First-principles data

rutile-type tungsten dioxide (101), film thickness 7.1 Å by r2SCAN+SOC -> surface energy γ 1.7 J m⁻²
lithium hexafluorostannate (001) (space group No. 136), film thickness 18.4 Å by PBEsol -> surface energy γ 0.2 J m⁻²
BaAgSi (112̄0) (space group No. 194), film thickness 8.7 Å by r2SCAN+SOC -> surface energy γ 0.8 J m⁻²
PbB₂Se₄ (100) (space group No. 97), film thickness 14.8 Å by PBEsol -> surface energy γ 0.2 J m⁻²
Fe₈Si (100) (space group No. 139), film thickness 10.9 Å by r2SCAN (remark: doubtful: it includes the strain energy of another functional's geometry) -> surface energy γ 1.7 J m⁻²
V₃Mo₄ (100) (space group No. 139), film thickness 6.1 Å by MACE-MPA-0 (machine-learned potential) -> surface energy γ 3.3 J m⁻²
InAl4PSb4 (space group I-4), (100) surface, 9.6 Å film by PBEsol -> surface energy γ 0.9 J m⁻²
Mg₂PdBi (110) (space group No. 123), film thickness 4.6 Å by HSE06 (remark: doubtful: it includes the strain energy of another functional's geometry) -> surface energy γ 0.7 J m⁻²
AgSnBi (112̄0) (space group No. 166), film thickness 9.0 Å by HSE06 (remark: doubtful: it includes the strain energy of another functional's geometry) -> surface energy γ 0.5 J m⁻²
PdAg4Sn (space group C2/m), (010) surface, 8.5 Å film by r2SCAN -> surface energy γ 0.9 J m⁻²
Ag₄Cu₃ (001) (space group No. 12), film thickness 22.6 Å by SevenNet-0 (machine-learned potential) -> surface energy γ 0.8 J m⁻²
V₈Au (110) (space group No. 139), film thickness 12.5 Å by r2SCAN+SOC (remark: doubtful: it includes the strain energy of another functional's geometry) -> surface energy γ 3.2 J m⁻²
germanium dioxide (001) (space group No. 12), film thickness 15.1 Å by PBEsol -> surface energy γ 0.6 J m⁻²
SrMgSi (100) (space group No. 62), film thickness 7.7 Å by LDA (remark: doubtful: it includes the strain energy of another functional's geometry) -> surface energy γ 1.1 J m⁻²
Cs₂Zn₂STe₂ (110) (space group No. 12), film thickness 12.4 Å by MS0 (remark: doubtful: it includes the strain energy of another functional's geometry) -> surface energy γ 0.2 J m⁻²
alpha-copper pyrovanadate (010), film thickness 5.1 Å by PBEsol (remark: not the ground state; doubtful: the cell isn't fully relaxed) -> surface energy γ 0.4 J m⁻²